Formula  Space group  Case  Functional  Remark  ¹⁷O principal hyperfine coupling constant (smallest in magnitude) [MHz]  ¹⁷O A-tensor eigenvalue of intermediate magnitude [MHz]  ¹⁷O A-tensor eigenvalue of largest magnitude [MHz]  Core correction A_1c to the ¹⁷O Fermi-contact hyperfine coupling [MHz]
magnesium monoxide (MgO)  -  (F_O–Ti_Mg) defect complex, charge 0, spin 3/2, about Cs symmetry, nucleus: O with 6 Mg at 2.09 to 2.14 Å, 4.58 Å from the atom with the most spin, mean of 2 alike  hybrid DFT (HSE06)  -  -1.60  -1.61  -2.13  0.00
α-aluminum(III) oxide  R-3c  (C_Al–Cl_O) defect complex, charge +1, spin 1/2, about C1 symmetry, nucleus: O with 1 C at 1.40 Å and 3 Al at 1.95 to 2.18 Å, 1.4 Å from the atom with the most spin  hybrid DFT (HSE06)  -  -13.4  -15.7  -44.3  5.20
ordered Hf₀.₅Zr₀.₅O₂  Pc  Mn_Hf defect, polar orthorhombic phase, Hf and Zr in alternate (001) planes, charge -2, spin 5/2, about C1 symmetry, nucleus: O with 2 Zr at 2.11 to 2.19 Å, 1 Mn at 2.17 Å and 1 Hf at 2.18 Å, 2.17 Å from the atom with the most spin  hybrid DFT (HSE06)  -  -5.09  -5.24  -8.15  0.45
tetragonal germanium(IV) oxide  -  Ru_Ge defect, charge +1, spin 3/2, about D2h symmetry, nucleus: O with 3 Ge at 1.87 to 1.92 Å, 4.41 Å from the atom with the most spin, mean of 8 alike  hybrid DFT (HSE06)  -  0.02  -0.04  -0.85  0.14
baddeleyite (zirconium(IV) oxide)  -  (La_Zr–Ta_Zr) defect complex, charge +1, spin 1/2, about C1 symmetry, nucleus: O with 1 O at 2.09 Å, 1 Ta at 2.12 Å and 3 Zr at 2.22 to 2.71 Å, with the most spin  hybrid DFT (HSE06)  a lower, rearranged state exists  23.3  24.5  -250  79.1
m-hafnium(IV) oxide  -  (Mg_Hf–Ta_Hf) defect complex, charge 0, spin 1/2, about C1 symmetry, nucleus: O with 3 Hf at 2.04 to 2.18 Å, 2.73 Å from the atom with the most spin  hybrid DFT (HSE06)  this charge is never the stable one  -1.80  -2.17  -24.9  6.30
hafnon (hafnium(IV) silicate)  -  (Ti_Hf–Hᵢ) defect complex, charge 0, spin 1/2, about C1 symmetry, nucleus: O with 1 Si at 1.62 Å, 1 Hf at 2.11 Å and 1 Ti at 2.17 Å, 2.17 Å from the atom with the most spin  hybrid DFT (HSE06)  -  0.94  2.47  3.63  -0.65
beta-gallium sesquioxide  C2/m  (Ca_Ga–Fe_Ga) defect complex, charge -1, spin 5/2, on the Ga site with 6 O at a mean 2.00 Å and the Ga site with 6 O at a mean 2.00 Å, about C1 symmetry, nucleus: O with 1 Ga at 1.80 Å, 1 Fe at 1.88 Å and 1 Ca at 2.21 Å, 1.88 Å from the atom with the most spin  hybrid DFT (HSE06)  -  -12.1  -15.0  -19.4  5.02
cubic yttrium sesquioxide  Ia-3  (Al_Y–Ca_Y) defect complex, charge 0, spin 1/2, on the Y site with 6 O at a mean 2.28 Å and the Y site with 6 O at a mean 2.28 Å, about C1 symmetry, nucleus: O with 1 Al at 1.88 Å and 3 Y at 2.40 to 2.59 Å, 2.72 Å from the atom with the most spin  hybrid DFT (HSE06)  a lower, rearranged state exists  2.90  3.24  -46.2  14.0
zinc monoxide (ZnO)  -  (In_Zn–N_O) defect complex, charge +1, spin 1/2, about C1 symmetry, nucleus: O with 4 Zn at 1.97 to 1.99 Å, 3.14 Å from the atom with the most spin  hybrid DFT (HSE06)  -  -2.24  -2.29  -20.1  4.95